When the (331) TiNbTc2 surface (No. 225) is calculated with r²SCAN, the vacuum work function is 4.15 eV.
We ran r²SCAN on the (103) CoNiGa2 surface (No. 123) and found that its vacuum work function is 4.52 eV.
We ran r²SCAN on the (210) V6GaSn surface (No. 200) and found that its vacuum work function is 4.31 eV.
We ran r²SCAN on the (012) ThFeAl4 surface (No. 51) and found that its vacuum work function is 4.06 eV.
When the (10-11) CaY2Ga6 surface (No. 191) is calculated with r²SCAN, the vacuum work function is 3.53 eV.
We ran RPBE on the (120) LiNi4Cu7 surface (No. 2) (treated as non-magnetic) and found that its vacuum work function is 4.50 eV.
We ran r²SCAN on the (01-18) Ta6Zn7 surface (No. 166) and found that its vacuum work function is 4.36 eV.
When the (11-22) SrAcIn surface (No. 194) is calculated with r²SCAN, the vacuum work function is 2.53 eV.
We ran r²SCAN on the (110) Fe2Pt surface (No. 139) and found that its vacuum work function is 4.65 eV.
We ran r²SCAN+rVV10 on the (111) Ta6ReAu surface (No. 200) and found that its vacuum work function is 4.03 eV.
We ran r²SCAN on the (11-22) Nb5Ga4 surface (No. 193) and found that its vacuum work function is 4.37 eV.
When the (111) surface of W3Al (Pm-3n) is calculated with r²SCAN, the vacuum work function is 4.34 eV.
We ran r²SCAN on the (211) ditantalum boride surface (No. 140) and found that its vacuum work function is 4.49 eV.
We ran r²SCAN on the (010) β-molybdenum monoboride surface and found that its vacuum work function is 4.60 eV.
When the (001) La5Pb4 surface (No. 62) is calculated with r²SCAN, the vacuum work function is 2.57 eV.
We ran r²SCAN on the (0001) ordered W0.125Mo0.875 surface (No. 166) and found that its vacuum work function is 3.96 eV.
We ran r²SCAN on the (100) CuZnZrTe3 surface (No. 12) and found that its vacuum work function is 4.31 eV.
When the (21-30) In2Bi surface (No. 194) is calculated with PBEsol, the vacuum work function is 4.00 eV.
When the (103) FeCuAl surface (No. 129) is calculated with r²SCAN, the vacuum work function is 4.75 eV.
When the (11-22) surface of MgNi3Rh3P4 (P-6m2) (no spin) is calculated with r²SCAN, the vacuum work function is 4.44 eV.
When the (210) RhPtBeZn surface (No. 216) is calculated with r²SCAN, the vacuum work function is 4.50 eV.
When the (111) Co8N surface (No. 225) is calculated with r²SCAN, the vacuum work function is 5.17 eV.
When the (321) CsCl-type LaAg surface (No. 221) is calculated with r²SCAN, the vacuum work function is 2.79 eV.
When the (103) TaVW surface (No. 74) is calculated with r²SCAN, the vacuum work function is 4.29 eV.